[r2SCAN on r2SCAN+rVV10 geometries] bare a-InGaZnO4 surface, surface Zn atom (bonded to 4 O; 1.8 Å below the adsorbate-free surface's top heavy atom) beside reacted AlMe2Cl (split into CH3AlCl (on O) and CH3 (on O)), surface coverage 0.86 nm⁻² (remark: one small patch, and a learned potential made the glass; other products may be lower): ground-state Bader charge of Zn = 1.30 e, Bader charge of Zn with the core hole (hole charge included) = 1.88 e
[transition-state theory on optB88-vdW//r2SCAN+rVV10] α-cristobalite SiO2(101) with 4.9 Cl per nm², reaction Cl* + SiMe3(NMe2) → NMe2* + SiMe3Cl (SiMe3(NMe2) = (dimethylamino)trimethylsilane), 1.63 nm² cell, gas at 10 Pa (remark: r2SCAN+rVV10 missed its lab check on sticking probabilities): lg(r_net / s⁻¹) per site, competing pathways excluded, T = 150 °C = -17.3, lg(r_net / s⁻¹) per site, competing pathways excluded, T = 250 °C = -14.7, lg(r_net / s⁻¹) per site, competing pathways excluded, T = 350 °C = -12.8, lg(r_net / s⁻¹) per site, competing pathways excluded, T = 450 °C = -11.5